With PBE, we obtain for Mn2Ta2O7 [Fd-3m] (ferromagnetic (001) sheets with alternating magnetization) a volume of 12.6 A^3/atom.
Calculations on auric selenide [Fdd2] with SevenNet-l3i5 (machine-learned potential) yield a volume of 24.7 A^3/atom.
Calculations on BiSbSe3 [R3m] with SevenNet-l3i5+D3(BJ) (machine-learned potential) yield a volume of 27.0 A^3/atom.
Calculations on Ag2P [P6/mmm] with r2SCAN yield a volume of 17.5 A^3/atom.
With PET-MAD-S 1.6 (machine-learned potential), we obtain for GeSi5C6 [P3m1] a volume of 10.6 A^3/atom.
With PET-OMAD-S+D3(BJ) (machine-learned potential), we obtain for MgZnO2 [P3m1] (+2% isotropic strain within the (10-10) plane) a volume of 11.8 A^3/atom.
Calculations on HfGeZr2O8 [P-42m] with PBE yield a volume of 11.0 A^3/atom.
With PBEsol, we obtain for Li8HfO6 [R-3] a volume of 8.7 A^3/atom.
With PET-OMAD-S (machine-learned potential), we obtain for HfV2WN4 [P3m1] (P = 4.5 GPa) a volume of 9.4 A^3/atom.
With PBE+U, we obtain for LiCo2BiO4 [P4/nmm] a volume of 13.4 A^3/atom.
With PET-MAD-S 1.6 (machine-learned potential), we obtain for dihafnium sulfide [P6_3/mmc] (P = 4 GPa) a volume of 18.7 A^3/atom.
Calculations on PtCu [R-3m] with PBE yield a volume of 14.0 A^3/atom.